First-principles data

CsGeB3O7 in Pna21 by r2SCAN+rVV10 => cohesive energy 6.08 eV/atom
portlandite (Ca(OH)2), structure from r2SCAN with the rVV10 vdW correction by diffusion Monte Carlo => cohesive energy 4.47 eV/atom; vs experimental value: cohesive energy = 2097.9 kJ/mol (298 K, standard enthalpy of atomisation)